{"compound": "quaternary Heusler MnRhCoSn(110) surface", "system": "8.6 Å thick film", "method": "MS-B86bl", "work function [eV]": 4.40}
{"compound": "Ca5Pd4Ag", "space_group": "P4/mmm", "system": "(101) surface, 13.7 Å film", "method": "r2SCAN+SOC", "work function [eV]": 3.38}
{"compound": "tetragonal Co2ZrGe2(100) surface", "space_group": "#139", "system": "3.8 Å thick film", "method": "HSE06", "work function [eV]": 4.23}
{"compound": "orthorhombic OsOF3", "space_group": "#63", "system": "nanosheet, 2-layer slab", "method": "rVV10", "work function [eV]": 7.85}